First-principles data

Ni3VSi8 [Cmmm] / PET-OMat-S (machine-learned potential) / min. optical phonon freq. at Γ (imag. as negative): -50.73 cm^-1
ZnRh2Ge3 [Fmm2] / PET-MAD-S 1.6 (machine-learned potential) / min. optical phonon freq. at Γ (imag. as negative): 66.06 cm^-1
ReTe2, two-dimensional structure / PBEsol / min. optical phonon freq. at Γ (imag. as negative): 125.4 cm^-1
Ga4ZnCdO8 [C2/m] / SevenNet-0 (machine-learned potential) / min. optical phonon freq. at Γ (imag. as negative): 66.98 cm^-1
tetragonal TiPbO3, under biaxial strain of +2.4% in the (100) plane / PBE / min. optical phonon freq. at Γ (imag. as negative): 90.29 cm^-1 / average high-frequency dielectric constant: 5.951 / zero-frequency electronic refractive index (directional average): 2.439 [experiment: unstrained TiPbO3 (P4mm): electronic permittivity = 7 (300 K), refractive index = 2.668 (ceramic, at 633 nm)]
B2 GaCo [Pm-3m], under biaxial strain of -4.5% in the (001) plane / PBEsol (remark: doubtful: differences from other cells or methods may come from unequal k-meshes, smearings or other settings) / min. optical phonon freq. at Γ (imag. as negative): 239.1 cm^-1
L12 Pt3Ga [Pm-3m] / PBEsol / min. optical phonon freq. at Γ (imag. as negative): 94.40 cm^-1
ordered Cd0.5Zn0.5Te [P3m1] / PBE+D3(BJ) / min. optical phonon freq. at Γ (imag. as negative): 27.24 cm^-1
Hg2Cd2S3Se [P3m1], under biaxial strain of +1% in the (10-10) plane / Stillinger-Weber (force field) / min. optical phonon freq. at Γ (imag. as negative): 43.37 cm^-1
Al2GaInSb4 [Cm] / PBE / min. optical phonon freq. at Γ (imag. as negative): 38.22 cm^-1
HfTaC2 [P4/mmm] / PBEsol / min. optical phonon freq. at Γ (imag. as negative): 162.5 cm^-1
ordered Sn2.5Ge1.5C [I-4m2] / PET-OMAD-S (machine-learned potential) / min. optical phonon freq. at Γ (imag. as negative): 29.88 cm^-1